Simulation summary

## HfTiO$_{4}$ (hafnium titanate) (I$\bar{4}$m2, No. 119), at p = 10 GPa
HSE results
calculated smallest direct gap: 4.120 eV